## wurtzite aluminum antimonide
DFT-PBE results
lattice constant a: 4.385 Å
lattice constant c: 7.217 Å
density: 4.111 g/cm³
mean distance to the nearest neighbour: 2.690 Å
mean distance from Sb to its 4 nearest neighbours: 2.692 Å
experiment: AlSb (F-43m): density = 4.26 g/cm³ (300 K)